Relaxed structures from a DFT study of these cases:
- an O vacancy with added F near the interface of amorphous HfO2 on amorphous SiO2
- an O vacancy near the interface of amorphous HfO2 on amorphous SiO2

They can include metastable forms and reference structures, such as a clean host or a free molecule. Learned potentials proposed many of the starting structures, and made any amorphous part.

A periodic cell (Hf40O149Si35, charge +1, net moment 1 μB), relaxed in r2SCAN:
224
Lattice="11 0 0 0 11 0 0 0 24.3671" pbc="T T T"
O 7.03 3.667 0.085
Hf 3.285 10.806 0.148
Si 7.981 2.341 0.174
Hf 8.006 7.296 0.191
O 1.245 3.196 0.544
O 0.675 8.787 0.466
O 7.006 1.215 0.885
Hf 4.256 7.647 0.852
O 1.595 0.31 1.128
O 9.306 2.753 1.056
Hf 10.588 4.581 1.127
O 6.178 7.994 1.224
O 8.974 8.667 1.429
Hf 10.794 10.421 1.386
O 8.722 5.762 1.476
Hf 7.241 10.05 1.498
O 3.937 0.907 1.799
O 3.348 9.265 1.854
O 8.969 0.105 2.029
Hf 2.159 2.064 2.108
O 0.657 5.816 2.262
O 3.457 6.703 2.448
O 4.152 3.377 2.528
Hf 5.628 1.95 2.68
O 0.146 1.32 2.863
O 5.792 10.784 2.901
O 7.367 2.983 2.956
O 0.212 9.104 2.963
Hf 9.231 1.857 3.121
O 9.824 4.078 3.218
Hf 7.918 4.936 3.236
Hf 1.647 7.609 3.218
O 7.52 9.141 3.34
O 1.475 3.396 3.438
Hf 9.334 8.292 3.435
Hf 3.712 10.421 3.479
O 6.008 5.497 3.639
Hf 4.042 5.097 3.669
O 2.513 0.95 3.91
Hf 0.396 4.957 4.329
O 8.364 6.661 4.324
O 8.171 0.598 4.396
O 10.934 7.082 4.391
O 2.768 8.731 4.46
O 5.36 1.674 4.616
O 2.21 5.948 4.567
Hf 6.652 10.128 4.869
Hf 1.141 1.943 5.052
O 10.03 2.298 5.174
O 4.662 10.177 5.215
O 3.907 3.876 5.312
O 9.319 9.091 5.329
O 7.684 4.412 5.443
O 6.167 8.182 5.472
O 4.508 6.284 5.569
O 0.314 0.136 5.742
Hf 6.576 6.229 5.709
O 1.3 3.863 5.835
O 10.208 5.278 6.027
Hf 9.223 0.302 6.098
Hf 4.142 8.362 6.139
Hf 9.877 7.285 6.219
Hf 4.492 2.206 6.347
O 2.469 1.637 6.626
Hf 9.119 3.597 6.596
Hf 2.781 5.141 6.582
O 7.311 10.636 6.714
O 8.097 6.793 7.065
O 0.497 8.011 7.139
O 8.419 1.81 7.176
Hf 0.835 10.051 7.309
O 3.165 7.017 7.426
O 2.794 9.712 7.375
O 4.924 0.563 7.546
O 5.967 2.89 7.588
O 9.807 10.306 7.808
O 3.472 3.683 7.933
O 5.111 8.738 7.904
O 0.033 3.043 8.016
O 1.298 5.482 8.055
O 5.885 5.782 8.066
Hf 6.803 0.983 8.249
Hf 1.865 2.251 8.514
O 8.837 4.248 8.5
O 0.901 0.484 8.728
Hf 1.726 7.393 8.802
Hf 7.846 6.05 8.958
Hf 4.057 10.329 8.953
Hf 5.162 4.016 9.231
Hf 10.856 4.621 9.256
O 9.841 6.495 9.286
Hf 4.964 7.371 9.356
O 3.357 1.263 9.507
O 0.486 8.945 9.565
O 6.14 10.451 9.614
O 8.477 1.144 9.684
O 3.239 8.466 9.68
O 6.999 7.614 9.828
Hf 10.113 10.842 9.772
O 3.844 5.78 9.899
O 6.013 2.21 10.049
O 6.915 4.646 10.204
O 1.431 3.52 10.289
O 1.125 6.275 10.521
Hf 8.008 2.932 10.615
O 9.117 9.283 10.679
O 9.89 3.687 10.926
Hf 10.489 7.701 10.912
O 4.034 3.633 10.999
Hf 7.109 9.372 11.015
O 10.883 0.887 11.219
O 5.183 8.324 11.311
O 3.925 10.571 11.265
Hf 4.226 1.662 11.384
Hf 2.643 5.066 11.431
Hf 0.338 2.612 11.929
O 9.07 6.668 11.935
Si 4.235 9.303 12.214
O 7.413 10.903 12.212
O 2.445 1.88 12.402
O 7.863 2.461 12.486
O 0.429 7.977 12.602
O 5.448 1.556 12.909
O 3.557 5.949 12.946
O 1.112 4.359 12.976
O 7.335 8.232 13.012
Si 7.011 1.201 13.073
O 3.015 8.694 13.075
Si 8.492 7.102 13.352
O 5.29 9.762 13.399
O 0.414 1.965 13.843
Si 1.92 1.41 13.899
O 1.95 10.828 14.027
Si 0.15 7.645 14.149
O 7.798 5.897 14.166
Si 6.22 8.689 14.156
O 9.723 4.143 14.3
Si 4.347 6.094 14.332
O 9.543 7.856 14.342
Si 0.324 4.569 14.426
Si 2.403 9.36 14.438
O 5.409 7.337 14.452
O 7.378 0.953 14.644
O 5.097 4.675 14.597
O 0.471 6.154 14.634
O 2.905 2.023 15.008
O 1.111 8.601 15.026
Si 8.485 4.8 15.141
O 7.078 9.4 15.34
O 3.557 9.405 15.578
O 3.402 6.348 15.656
O 0.843 3.918 15.823
O 7.267 3.927 15.799
Si 7.695 10.864 15.759
Si 5.646 4.032 15.981
O 9.259 10.961 16.213
O 5.064 2.564 16.326
O 9.239 5.504 16.388
Si 3.562 1.994 16.48
O 0.408 1.459 16.851
O 3.575 0.527 17.135
Si 0.995 2.98 17.122
Si 4.039 6.268 17.143
Si 3.754 9.925 17.103
O 6.94 0.223 17.173
O 5.016 4.963 17.19
Si 10.069 0.733 17.395
O 2.585 2.889 17.429
O 5.067 7.509 17.471
Si 8.851 5.791 17.913
O 7.39 6.438 17.956
O 2.632 9.182 18.014
O 9.195 1.892 18.156
O 2.905 6.499 18.284
O 0.205 3.516 18.454
O 9.956 6.781 18.516
Si 6.29 7.418 18.526
O 6.952 8.895 18.536
Si 6.748 10.45 18.531
O 10.364 10.637 18.576
O 8.735 4.422 18.748
Si 9.711 3.182 19.019
Si 2.545 7.922 19.032
O 5.722 0.199 19.53
O 1.067 7.832 19.626
O 8.051 10.796 19.823
Si 10.555 7.366 19.883
O 5.839 7.016 20.02
Si 9.711 10.294 20.008
O 3.581 8.291 20.231
O 9.706 8.716 20.278
O 9.588 2.913 20.627
Si 6.782 0.594 20.7
O 7.114 2.13 20.784
O 10.426 6.244 21.045
Si 4.684 7.468 21.08
O 10.335 0.115 21.231
Si 8.3 2.906 21.613
O 3.916 6.183 21.661
O 7.704 4.349 21.992
O 6.432 10.896 22.059
O 5.401 8.443 22.19
Si 0.168 0.372 22.628
O 0.808 1.882 22.573
Si 10.624 6.537 22.645
O 0.991 7.457 22.606
O 2.51 4.084 22.733
O 1.421 10.253 22.718
O 5.121 4.173 22.762
Si 3.79 5.104 22.879
O 8.493 2.066 22.995
Si 6.127 9.633 23.023
Si 6.615 4.614 23.191
O 9.364 7.366 23.163
Si 1.913 2.738 23.432
Si 1.462 8.734 23.453
O 10.748 5.256 23.643
O 6.683 6.145 23.603
O 3.098 1.68 23.774
O 3.071 8.739 23.764
O 7.492 9.265 23.788
O 10.274 0.092 23.911
O 3.792 5.974 24.231
O 5.229 10.188 24.258

A periodic cell (Hf40O149Si35, charge +1, net moment 1 μB), relaxed in r2SCAN:
224
Lattice="11 0 0 0 11 0 0 0 24.3671" pbc="T T T"
O 7.046 3.683 0.108
Si 7.988 2.351 0.18
Hf 8.025 7.344 0.155
Hf 3.302 10.785 0.181
O 1.212 3.258 0.569
O 0.768 8.762 0.554
O 7.009 1.235 0.904
Hf 4.31 7.631 0.872
O 9.315 2.77 1.055
Hf 10.594 4.608 1.135
O 1.645 0.287 1.238
O 6.232 8.021 1.204
O 9.011 8.7 1.398
Hf 10.823 10.434 1.424
O 8.722 5.817 1.476
Hf 7.254 10.075 1.474
O 3.989 0.897 1.831
O 3.42 9.281 1.852
O 8.986 0.13 2.007
Hf 2.236 2.103 2.07
O 0.661 5.848 2.268
O 4.154 3.378 2.507
O 3.459 6.712 2.455
Hf 5.651 1.952 2.678
O 0.15 1.343 2.891
O 5.829 10.79 2.913
O 7.377 3.002 2.958
O 0.2 9.12 3
Hf 9.234 1.873 3.11
O 9.822 4.107 3.209
Hf 7.91 4.958 3.205
Hf 1.636 7.62 3.207
O 7.53 9.127 3.304
O 1.499 3.428 3.411
Hf 9.328 8.274 3.405
Hf 3.729 10.447 3.478
O 5.994 5.496 3.623
Hf 4.025 5.095 3.659
O 2.546 0.994 3.901
Hf 0.395 4.967 4.324
O 8.356 6.654 4.323
O 8.173 0.594 4.375
O 10.926 7.083 4.39
O 2.762 8.748 4.449
O 5.362 1.686 4.612
O 2.202 5.964 4.57
Hf 6.673 10.1 4.847
Hf 1.133 1.955 4.998
O 10.015 2.313 5.162
O 4.683 10.172 5.206
O 3.897 3.878 5.303
O 9.289 9.084 5.305
O 7.663 4.409 5.436
O 6.162 8.165 5.448
O 4.494 6.281 5.555
O 0.3 0.143 5.688
Hf 6.562 6.213 5.697
O 1.292 3.862 5.821
O 10.198 5.281 6.026
Hf 9.215 0.314 6.076
Hf 4.136 8.358 6.112
Hf 9.856 7.292 6.203
Hf 4.475 2.199 6.325
O 2.451 1.626 6.601
Hf 9.102 3.601 6.57
Hf 2.773 5.142 6.57
O 7.312 10.63 6.699
O 8.082 6.785 7.054
O 0.485 8.019 7.123
O 8.404 1.813 7.156
Hf 0.838 10.062 7.24
O 2.79 9.698 7.345
O 3.177 7.01 7.435
O 4.906 0.556 7.525
O 5.949 2.881 7.573
O 9.818 10.293 7.771
O 3.452 3.677 7.922
O 5.103 8.737 7.88
O 0.027 3.036 8.009
O 1.284 5.491 8.036
O 5.864 5.765 8.042
Hf 6.79 0.967 8.219
Hf 1.855 2.238 8.481
O 8.824 4.228 8.492
O 0.906 0.459 8.688
Hf 1.706 7.401 8.78
Hf 7.828 6.032 8.936
Hf 4.04 10.325 8.926
Hf 5.146 4 9.213
Hf 10.849 4.617 9.234
O 9.818 6.484 9.281
Hf 4.938 7.358 9.315
O 3.346 1.261 9.494
O 8.469 1.113 9.648
O 0.467 8.934 9.576
O 6.118 10.437 9.582
O 3.222 8.467 9.664
Hf 10.12 10.805 9.736
O 6.971 7.592 9.799
O 3.83 5.769 9.895
O 6 2.195 10.031
O 6.896 4.63 10.179
O 1.424 3.519 10.276
Hf 8.009 2.917 10.55
O 1.111 6.271 10.503
O 9.104 9.257 10.655
O 9.882 3.681 10.901
Hf 10.474 7.678 10.906
O 4.022 3.624 10.991
Hf 7.093 9.35 10.964
O 10.889 0.876 11.168
O 5.167 8.314 11.288
O 3.902 10.567 11.252
Hf 4.222 1.655 11.365
Hf 2.623 5.053 11.406
Hf 0.318 2.602 11.891
O 9.065 6.639 11.943
Si 4.221 9.294 12.184
O 7.375 10.881 12.151
O 2.441 1.875 12.4
O 7.873 2.44 12.42
O 0.417 7.961 12.604
O 5.45 1.555 12.89
Si 7.016 1.19 13.009
O 1.066 4.343 12.96
O 3.496 5.928 12.958
O 7.314 8.21 12.98
O 3.005 8.674 13.056
Si 8.47 7.086 13.347
O 5.258 9.748 13.388
O 0.376 1.942 13.809
Si 1.878 1.39 13.87
O 1.9 10.803 13.991
Si 0.124 7.618 14.144
Si 6.194 8.66 14.112
O 7.761 5.9 14.181
O 9.674 4.139 14.291
Si 4.303 6.08 14.328
O 9.52 7.844 14.338
Si 0.278 4.548 14.405
O 5.368 7.32 14.418
Si 2.361 9.341 14.388
O 7.437 0.92 14.556
O 5.046 4.659 14.603
O 0.441 6.13 14.639
O 2.847 1.955 15.025
O 1.105 8.568 15.022
Si 8.447 4.792 15.146
O 7.032 9.356 15.312
O 3.508 9.443 15.575
O 3.402 6.36 15.683
Si 7.567 10.853 15.724
O 0.789 3.877 15.793
O 7.231 3.893 15.776
Si 5.623 4.042 15.983
O 4.96 2.618 16.375
O 9.185 5.484 16.405
O 9.043 10.917 16.38
Si 3.47 2.035 16.497
O 6.53 0.285 16.919
O 0.226 1.447 16.856
Si 0.848 2.952 17.109
Si 4.085 6.305 17.149
Si 3.577 9.964 17.073
O 3.545 0.551 17.2
O 5.092 5.026 17.194
O 2.442 2.845 17.446
Si 9.908 0.725 17.494
O 5.081 7.58 17.454
Si 8.859 5.835 17.935
O 7.508 6.697 17.974
O 2.644 9.167 18.07
O 9.028 1.915 18.192
Si 5.955 10.475 18.151
O 2.975 6.498 18.319
O 0.06 3.534 18.414
O 10.073 6.701 18.52
Si 6.311 7.562 18.532
O 6.734 9.133 18.529
O 10.317 10.682 18.665
O 8.621 4.477 18.773
Si 9.58 3.207 19.028
Si 2.593 7.886 19.099
O 5.741 0.366 19.444
O 1.127 7.794 19.673
Si 10.604 7.333 19.898
O 5.886 7.074 20.009
Si 9.758 10.276 20.137
O 3.644 8.315 20.254
O 9.763 8.668 20.275
O 8.227 10.787 20.283
Si 6.847 0.534 20.646
O 9.548 2.908 20.629
O 7.071 2.107 20.805
O 10.488 6.216 21.067
Si 4.744 7.473 21.109
O 10.684 10.98 21.25
Si 8.257 2.862 21.618
O 3.961 6.181 21.655
O 7.72 4.329 22.007
O 6.194 10.895 21.955
O 5.434 8.399 22.255
O 0.907 1.897 22.601
O 1.003 7.527 22.614
Si 0.325 0.369 22.677
Si 10.65 6.577 22.652
O 2.539 4.112 22.752
O 5.151 4.17 22.765
Si 3.834 5.111 22.886
O 1.631 10.307 22.91
O 8.482 2.037 23.01
Si 6.116 9.681 23
O 9.381 7.415 23.126
Si 6.641 4.615 23.199
Si 1.936 2.796 23.492
Si 1.543 8.717 23.535
O 6.718 6.149 23.601
O 10.774 5.319 23.672
O 7.506 9.343 23.75
O 3.149 8.666 23.805
O 10.383 0.082 23.923
O 3.093 1.78 24.005
O 3.847 5.961 24.247
O 5.249 10.218 24.274

A periodic cell (Hf40O149Si35, charge +1, net moment 1 μB), relaxed in r2SCAN:
224
Lattice="11 0 0 0 11 0 0 0 24.3671" pbc="T T T"
O 7.023 3.674 0.111
Hf 8 7.359 0.116
Si 7.971 2.346 0.166
Hf 3.28 10.778 0.191
O 0.75 8.741 0.535
O 1.179 3.272 0.616
O 7.003 1.234 0.919
Hf 4.293 7.619 0.873
O 9.295 2.775 1.052
Hf 10.54 4.625 1.104
O 6.208 8.026 1.206
O 1.613 0.274 1.266
O 9.002 8.703 1.385
Hf 10.799 10.392 1.376
O 8.699 5.824 1.468
Hf 7.236 10.078 1.459
O 3.958 0.89 1.86
O 3.395 9.271 1.866
O 8.99 0.125 2.004
Hf 2.208 2.089 2.09
O 0.631 5.823 2.289
O 4.12 3.374 2.518
O 3.426 6.703 2.472
Hf 5.631 1.955 2.674
O 0.156 1.4 2.928
O 5.816 10.796 2.92
O 7.36 2.999 2.968
O 0.189 9.114 2.991
Hf 9.216 1.869 3.1
O 9.794 4.103 3.206
Hf 7.875 4.963 3.188
Hf 1.632 7.635 3.228
O 7.515 9.127 3.291
Hf 9.308 8.272 3.389
Hf 3.726 10.437 3.482
O 1.531 3.424 3.551
O 5.96 5.487 3.632
Hf 3.992 5.087 3.665
O 2.514 0.953 3.914
Hf 0.343 4.987 4.29
O 8.338 6.649 4.304
O 8.163 0.59 4.376
O 10.911 7.095 4.386
O 2.759 8.741 4.472
O 5.331 1.71 4.608
O 2.171 5.947 4.612
Hf 6.671 10.098 4.842
Hf 1.088 1.859 5.009
O 10 2.299 5.169
O 4.681 10.185 5.219
O 3.841 3.889 5.326
O 9.253 9.075 5.301
O 7.643 4.418 5.428
O 6.154 8.169 5.456
O 4.478 6.295 5.572
O 0.273 0.086 5.706
Hf 6.554 6.215 5.707
O 1.268 3.835 5.866
O 10.198 5.277 5.997
Hf 9.188 0.304 6.092
Hf 4.144 8.387 6.139
Hf 9.857 7.307 6.199
Hf 4.46 2.2 6.333
O 2.437 1.621 6.604
Hf 9.078 3.602 6.558
Hf 2.821 5.209 6.607
O 7.285 10.646 6.698
O 8.088 6.784 7.045
O 0.485 8.026 7.117
O 8.403 1.818 7.169
Hf 0.81 10.064 7.312
O 2.766 9.707 7.392
O 4.891 0.57 7.543
O 3.215 7.034 7.482
O 5.939 2.892 7.568
O 0.088 3.149 7.804
O 9.776 10.28 7.786
O 3.449 3.693 7.927
O 5.107 8.759 7.9
O 1.288 5.533 8.002
O 5.871 5.776 8.031
Hf 6.773 0.984 8.236
Hf 1.878 2.247 8.503
O 8.856 4.251 8.471
O 0.811 0.548 8.69
Hf 1.708 7.432 8.798
Hf 7.829 6.052 8.938
Hf 4.06 10.324 8.964
Hf 5.144 4.01 9.229
Hf 10.848 4.662 9.216
O 9.825 6.503 9.274
Hf 4.939 7.364 9.335
O 3.328 1.255 9.495
O 0.47 8.969 9.548
O 8.454 1.151 9.65
O 6.125 10.454 9.603
O 3.223 8.471 9.688
O 6.977 7.605 9.803
Hf 10.059 10.834 9.759
O 3.845 5.767 9.904
O 5.988 2.213 10.031
O 1.393 3.513 10.219
O 6.904 4.644 10.171
O 1.105 6.271 10.484
Hf 7.996 2.933 10.59
O 9.087 9.26 10.659
O 9.884 3.683 10.856
Hf 10.472 7.709 10.92
O 4 3.622 10.989
Hf 7.079 9.359 11.026
O 10.845 0.872 11.19
O 5.16 8.313 11.287
O 3.91 10.567 11.251
Hf 4.205 1.655 11.392
Hf 2.621 5.058 11.436
Hf 0.308 2.595 11.905
O 9.087 6.664 11.954
O 7.425 10.937 12.124
Si 4.228 9.3 12.206
O 2.401 1.873 12.361
O 7.861 2.48 12.454
O 0.44 8.019 12.578
O 5.456 1.558 12.879
O 1.07 4.35 12.94
O 3.508 5.938 12.95
Si 7.027 1.202 13.038
O 7.344 8.24 12.993
O 3.03 8.712 13.104
O 5.324 9.77 13.343
Si 8.503 7.12 13.37
O 0.362 1.917 13.79
Si 1.891 1.435 13.885
Si 0.175 7.687 14.135
Si 6.213 8.682 14.141
O 2.051 10.87 14.081
O 9.681 4.199 14.243
O 7.779 5.946 14.201
Si 4.326 6.087 14.331
O 9.567 7.888 14.331
Si 0.282 4.602 14.397
O 5.381 7.336 14.378
Si 2.464 9.386 14.491
O 7.425 0.915 14.572
O 5.077 4.667 14.573
O 0.492 6.182 14.582
O 2.828 2.191 14.94
O 1.139 8.634 15.017
Si 8.452 4.805 15.143
O 7.055 9.375 15.326
O 3.626 9.398 15.622
O 7.239 3.888 15.741
O 3.428 6.352 15.677
O 0.742 3.932 15.792
Si 7.594 10.876 15.778
Si 5.623 4.013 15.959
O 4.962 2.581 16.313
O 9.123 10.953 16.317
Si 3.433 2.071 16.437
O 9.199 5.47 16.408
O 0.26 1.501 16.848
O 6.647 0.292 17.006
O 3.301 0.576 16.999
Si 0.869 3.007 17.113
Si 3.737 10.021 17.139
O 5.081 4.974 17.176
Si 4.108 6.284 17.155
O 2.468 2.955 17.402
Si 9.949 0.749 17.466
O 5.135 7.512 17.456
Si 8.886 5.834 17.942
O 7.543 6.689 18.01
O 2.662 9.187 18.024
Si 5.83 10.406 18.089
O 9.067 1.93 18.18
O 2.987 6.506 18.306
O 0.09 3.562 18.437
O 10.119 6.699 18.492
Si 6.342 7.57 18.549
O 6.74 9.128 18.55
O 10.341 10.7 18.64
O 8.652 4.482 18.793
Si 9.608 3.209 19.032
Si 2.616 7.932 19.043
O 5.734 0.321 19.425
O 1.162 7.802 19.669
Si 10.641 7.349 19.863
O 5.901 7.056 20.029
Si 9.776 10.286 20.104
O 3.654 8.32 20.239
O 9.794 8.678 20.252
O 8.262 10.805 20.303
Si 6.839 0.511 20.582
O 9.553 2.895 20.636
O 7.062 2.091 20.785
O 10.49 6.232 21.042
Si 4.741 7.478 21.091
O 10.727 10.977 21.224
Si 8.242 2.836 21.595
O 3.95 6.197 21.677
O 6.216 10.898 21.939
O 7.71 4.305 22.008
O 5.412 8.397 22.271
O 0.901 1.905 22.635
Si 10.644 6.586 22.618
O 1.004 7.527 22.601
Si 0.327 0.371 22.655
O 2.521 4.121 22.792
O 5.132 4.163 22.768
Si 3.825 5.117 22.889
O 1.643 10.318 22.932
O 8.467 2.028 23.009
Si 6.094 9.697 22.976
O 9.379 7.421 23.119
Si 6.629 4.598 23.186
Si 1.913 2.813 23.532
Si 1.541 8.713 23.519
O 6.716 6.132 23.6
O 10.761 5.331 23.656
O 3.139 8.662 23.823
O 7.476 9.346 23.759
O 10.374 0.065 23.896
O 3.056 1.803 24.09
O 3.848 5.949 24.268
O 5.228 10.248 24.261

A periodic cell (Hf40O149Si35, charge +2), relaxed in r2SCAN:
224
Lattice="11 0 0 0 11 0 0 0 24.3671" pbc="T T T"
O 7.032 3.696 0.065
Si 7.979 2.367 0.166
Hf 8.003 7.32 0.2
Hf 3.271 10.823 0.153
O 1.247 3.225 0.548
O 0.671 8.802 0.468
O 7.003 1.241 0.872
Hf 4.255 7.668 0.864
O 9.305 2.778 1.047
O 1.585 0.335 1.131
Hf 10.592 4.603 1.136
O 6.18 8.015 1.228
O 8.972 8.692 1.435
Hf 10.789 10.438 1.391
O 8.719 5.78 1.464
Hf 7.242 10.077 1.505
O 3.931 0.925 1.8
O 3.338 9.287 1.855
O 8.967 0.135 2.025
Hf 2.159 2.09 2.112
O 0.651 5.846 2.273
O 4.144 3.395 2.524
O 3.448 6.726 2.452
Hf 5.624 1.971 2.673
O 0.146 1.349 2.87
O 7.363 3.004 2.941
O 5.79 10.81 2.898
O 0.207 9.126 2.968
Hf 9.231 1.885 3.12
O 9.82 4.104 3.216
Hf 7.91 4.955 3.217
Hf 1.641 7.631 3.225
O 7.524 9.177 3.348
O 1.474 3.428 3.438
Hf 9.331 8.316 3.447
Hf 3.705 10.447 3.479
O 6.001 5.522 3.618
Hf 4.036 5.117 3.661
O 2.515 0.98 3.912
Hf 0.391 4.982 4.337
O 8.351 6.681 4.31
O 8.175 0.626 4.399
O 10.929 7.106 4.409
O 2.764 8.757 4.464
O 5.373 1.698 4.615
O 2.207 5.974 4.574
Hf 6.647 10.168 4.869
Hf 1.14 1.975 5.049
O 10.028 2.332 5.175
O 4.656 10.209 5.215
O 3.914 3.902 5.31
O 9.323 9.107 5.345
O 7.667 4.43 5.425
O 6.164 8.217 5.463
O 4.51 6.313 5.559
O 0.312 0.167 5.733
Hf 6.58 6.266 5.676
O 1.306 3.888 5.838
O 10.201 5.297 6.035
Hf 9.225 0.329 6.101
Hf 4.144 8.39 6.131
Hf 9.881 7.308 6.239
Hf 4.501 2.233 6.341
O 2.478 1.658 6.621
Hf 9.093 3.625 6.578
Hf 2.792 5.17 6.576
O 7.316 10.662 6.716
O 8.085 6.803 7.055
O 0.51 8.044 7.145
O 8.428 1.833 7.185
Hf 0.843 10.085 7.291
O 2.799 9.732 7.368
O 4.929 0.592 7.542
O 3.203 7.036 7.451
O 5.975 2.914 7.596
O 9.823 10.335 7.815
O 3.477 3.71 7.933
O 5.117 8.78 7.895
O 0.049 3.056 8.024
O 1.303 5.516 8.036
O 5.877 5.797 8.082
Hf 6.81 1.004 8.245
Hf 1.881 2.273 8.502
O 8.845 4.271 8.491
O 0.928 0.496 8.732
Hf 1.733 7.424 8.796
Hf 4.054 10.361 8.94
Hf 7.841 6.063 8.952
Hf 5.165 4.041 9.232
Hf 10.863 4.648 9.227
O 9.847 6.534 9.238
Hf 4.96 7.397 9.325
O 3.37 1.298 9.513
O 0.489 8.966 9.59
O 6.143 10.48 9.605
O 8.483 1.152 9.698
O 3.241 8.503 9.682
O 6.995 7.643 9.8
Hf 10.142 10.863 9.776
O 3.84 5.811 9.908
O 6.016 2.229 10.065
O 6.923 4.658 10.205
O 1.438 3.553 10.291
O 1.117 6.29 10.495
Hf 8.012 2.941 10.617
O 9.131 9.312 10.69
O 9.889 3.722 10.919
Hf 10.471 7.702 10.88
O 4.036 3.663 11.008
Hf 7.116 9.391 10.975
O 10.902 0.92 11.23
O 5.193 8.353 11.298
O 3.934 10.608 11.27
Hf 4.253 1.695 11.381
Hf 2.643 5.099 11.414
O 9.002 6.663 11.845
Hf 0.34 2.664 11.898
Si 4.228 9.318 12.182
O 7.353 10.871 12.253
O 2.471 1.91 12.426
O 7.881 2.436 12.484
O 0.401 7.854 12.608
O 5.446 1.585 12.938
O 1.1 4.388 12.978
O 3.537 5.982 12.954
O 7.287 8.208 12.985
O 2.955 8.683 12.966
Si 7.003 1.202 13.086
Si 8.42 7.042 13.273
O 5.206 9.737 13.449
O 1.703 10.786 13.826
Si 1.876 1.376 13.854
O 0.424 2.052 13.856
O 7.751 5.801 14.059
Si 0.068 7.53 14.142
Si 6.203 8.682 14.138
Si 2.193 9.337 14.225
Si 4.32 6.11 14.337
O 9.466 7.751 14.302
O 9.716 4.096 14.362
Si 0.325 4.5 14.444
O 5.403 7.333 14.493
O 5.034 4.673 14.613
O 7.376 0.961 14.663
O 0.439 6.088 14.716
O 1.003 8.565 14.975
O 2.897 1.708 15.067
Si 8.453 4.797 15.12
O 7.057 9.396 15.326
O 3.306 9.506 15.461
O 3.38 6.4 15.666
O 0.906 3.852 15.83
O 7.236 3.939 15.807
Si 7.683 10.849 15.755
Si 5.624 4.055 15.985
O 9.25 10.916 16.217
O 5.051 2.574 16.328
O 9.153 5.588 16.349
Si 3.6 1.927 16.488
O 0.426 1.373 16.855
Si 3.228 9.999 16.932
Si 1.003 2.905 17.123
Si 4.035 6.314 17.141
O 6.934 0.197 17.181
O 3.779 0.434 17.222
O 5.002 5.004 17.191
Si 10.056 0.693 17.393
O 2.592 2.745 17.448
O 5.018 7.6 17.485
Si 8.794 5.807 17.891
O 7.325 6.436 17.981
O 2.556 9.161 18.046
O 9.193 1.867 18.133
O 2.894 6.5 18.291
O 0.212 3.46 18.438
O 9.887 6.793 18.529
Si 6.261 7.463 18.535
O 6.946 8.925 18.535
Si 6.879 10.491 18.589
O 10.362 10.606 18.582
O 8.735 4.404 18.674
Si 9.702 3.169 18.991
Si 2.502 7.864 19.091
O 5.76 0.197 19.522
O 1.014 7.807 19.619
Si 10.495 7.352 19.902
O 8.081 10.829 19.853
O 5.794 7.063 20.021
Si 9.74 10.295 20.038
O 3.539 8.318 20.238
O 9.685 8.721 20.306
O 9.571 2.921 20.597
Si 6.757 0.635 20.729
O 7.099 2.166 20.776
O 10.397 6.236 21.061
Si 4.659 7.505 21.104
O 10.383 0.129 21.229
Si 8.296 2.936 21.606
O 3.886 6.224 21.671
O 7.713 4.383 21.975
O 6.41 10.936 22.08
O 5.384 8.492 22.182
Si 0.188 0.398 22.647
O 0.814 1.911 22.578
O 0.976 7.493 22.585
O 2.515 4.109 22.735
O 5.129 4.213 22.731
Si 10.616 6.56 22.66
O 1.444 10.282 22.739
Si 3.792 5.128 22.886
O 8.491 2.09 22.981
Si 6.117 9.662 23.042
Si 6.621 4.649 23.175
O 9.36 7.396 23.167
Si 1.919 2.765 23.441
Si 1.463 8.749 23.46
O 6.686 6.182 23.583
O 10.757 5.285 23.654
O 3.099 1.703 23.781
O 3.071 8.742 23.766
O 7.488 9.293 23.786
O 10.273 0.108 23.908
O 3.808 5.99 24.241
O 5.218 10.204 24.274
